DFT results

NbTi<sub>5</sub>C<sub>3</sub>N<sub>3</sub> (No. 156), neutral Ti<sub>Nb</sub>, 48-atom cell, from the pure elements by DFT (PBEsol) => energy of formation -1.15 eV
SrAuP (I-4m2), neutral P vacancy, 30-atom cell, from the pure elements by SOGGA (remark: doubtful: it includes the strain energy of another functional's geometry) => energy of formation 1.76 eV
CdZnTe2 (P3m1), neutral Zn interstitial, 36-atom cell, from the pure elements by AM05 (remark: doubtful: it includes the strain energy of another functional's geometry) => energy of formation 1.54 eV
Zn<sub>3</sub>Rb<sub>2</sub>O<sub>4</sub> (No. 15), neutral V<sub>Zn</sub> (site 2 of 2), 36-atom cell, from the pure elements by r2SCAN+D3(BJ) => energy of formation 5.38 eV
CuAu<sub>2</sub>Pd<sub>5</sub> (No. 139), neutral Cu<sub>Au</sub>, 32-atom cell, from the pure elements by r2SCAN+SOC (remark: doubtful: it includes the strain energy of another functional's geometry) => energy of formation 0.18 eV
Sr2ZnGeN (P-1), neutral Zn vacancy, 30-atom cell, from the pure elements by DFT (r2SCAN) => energy of formation -0.18 eV
ZrS2Br2, neutral S-on-Br antisite in a sheet, 30-atom cell, from the pure elements by r2SCAN+D3(BJ)-ATM (remark: doubtful: it includes the strain energy of another functional's geometry) => energy of formation 1.98 eV
SnSi<sub>4</sub>C<sub>3</sub>Ge<sub>2</sub> (No. 156), neutral C<sub>Ge</sub> (site 1 of 2), 30-atom cell, from the pure elements by rev-vdW-DF2 (remark: doubtful: it includes the strain energy of another functional's geometry) => energy of formation -1.44 eV
Cu<sub>6</sub>CaSb<sub>4</sub> (No. 143), neutral V<sub>Cu</sub> (10-fold site), 33-atom cell, from the pure elements by DFT (r2SCAN) => energy of formation 0.18 eV
CaWO<sub>4</sub> (calcium tungsten oxide) (No. 15), neutral W<sub>i</sub>, 24-atom cell, from the pure elements by DFT (PBEsol) => energy of formation 3.62 eV
Hg<sub>2</sub>CdSeTe<sub>2</sub> (No. 8), neutral Cd<sub>i</sub>, 36-atom cell, from the pure elements by DFT-LDA (remark: doubtful: it includes the strain energy of another functional's geometry) => energy of formation 1.15 eV
RhTa<sub>2</sub>C (No. 166), neutral V<sub>C</sub>, 28-atom cell, from the pure elements by hybrid DFT (HSE06) (remark: doubtful: it includes the strain energy of another functional's geometry) => energy of formation 2.72 eV
Al6PAs3Sb2 (Pm), neutral Li interstitial, 24-atom cell, from the pure elements by hybrid DFT (HSE06) (remark: doubtful: it includes the strain energy of another functional's geometry) => energy of formation 0.51 eV
Sc3Cu2Al (P4/mmm), neutral Sc vacancy (8-fold site), 24-atom cell, from the pure elements by r2SCAN-L (remark: doubtful: it includes the strain energy of another functional's geometry) => energy of formation 2.05 eV
In3N2As (Cm), neutral As vacancy (site 1 of 2), 36-atom cell, from the pure elements by rMS-RPBEl (remark: doubtful: it includes the strain energy of another functional's geometry) => energy of formation 0.85 eV
Ru<sub>2</sub>BiScO<sub>6</sub> (No. 146), neutral V<sub>Ru</sub> (site 1 of 2), 30-atom cell, from the pure elements by DFT-LDA (remark: doubtful: it includes the strain energy of another functional's geometry) => energy of formation -0.88 eV
AlNb<sub>4</sub>GeC<sub>2</sub> (No. 187), neutral Ar<sub>i</sub>, 32-atom cell, from the pure elements by PET-MAD-S 1.6 (machine-learned potential) => energy of formation 7.98 eV
Cd<sub>3</sub>MgSeTe<sub>3</sub> (No. 156), neutral V<sub>Cd</sub> (next to 1 Se and 3 Te), 32-atom cell, from the pure elements by r2SCAN+SOC (remark: doubtful: it includes the strain energy of another functional's geometry) => energy of formation 2.82 eV
YC (yttrium monocarbide) (No. 12), neutral V<sub>Y</sub> (5-fold site), 24-atom cell, C-rich by DFT (PBEsol) => energy of formation 3.17 eV
PbSrBa<sub>2</sub>Se<sub>4</sub> (No. 10), neutral V<sub>Se</sub> (next to 3 Ba, 2 Pb and 1 Sr), 32-atom cell, from the pure elements by DFT (PBEsol) => energy of formation 3.60 eV
Sn<sub>4</sub>Pt<sub>3</sub>La<sub>2</sub>Mg (No. 115), neutral Mg<sub>Sn</sub> (site 3 of 3), 30-atom cell, from the pure elements by BEEF-vdW (remark: doubtful: it includes the strain energy of another functional's geometry) => energy of formation 0.88 eV
Zn<sub>3</sub>CuHf<sub>4</sub> (No. 123), neutral V<sub>Zn</sub> (site 2 of 2), 32-atom cell, from the pure elements by DFT (PBEsol) => energy of formation 1.77 eV
La2YSb2 (P4/mbm), neutral C interstitial, 30-atom cell, from the pure elements by optB88-vdW (remark: doubtful: it includes the strain energy of another functional's geometry) => energy of formation -0.76 eV
MoTa<sub>3</sub> (No. 2), neutral V<sub>Ta</sub> (site 3 of 3), 32-atom cell, Ta-rich by DFT (r2SCAN) => energy of formation 3.40 eV
Zn<sub>2</sub>CdBeS<sub>4</sub> (No. 160), neutral Cu<sub>i</sub>, 32-atom cell, from the pure elements by DFT (r2SCAN) => energy of formation 2.79 eV
MgGa2Al2 (I4/mmm), neutral Mg-on-Al antisite, 45-atom cell, from the pure elements by DFT (r2SCAN) => energy of formation -0.16 eV
RuSr<sub>2</sub>LiO<sub>6</sub> (No. 225), neutral V<sub>Li</sub>, 40-atom cell, from the pure elements by DFT (PBEsol) => energy of formation 4.67 eV
AlGaCu (No. 129), neutral V<sub>Ga</sub>, 24-atom cell, from the pure elements by r2SCAN+SOC => energy of formation 1.63 eV
Ti<sub>6</sub>HfSiC<sub>4</sub> (No. 187), neutral V<sub>C</sub> (site 2 of 2), 48-atom cell, from the pure elements by DFT (r2SCAN) => energy of formation 2.39 eV
Hf2Te3 (R-3), neutral Hf vacancy (8-fold site), 30-atom cell, Te-rich by DFT (PBEsol) => energy of formation -1.54 eV
CuInCl4 (I-4), neutral Cu vacancy, 30-atom cell, from the pure elements by DFT (PBEsol) => energy of formation 0.55 eV
PtMg<sub>2</sub>BaSi (No. 107), neutral V<sub>Pt</sub>, 25-atom cell, from the pure elements by DFT (r2SCAN) => energy of formation 2.37 eV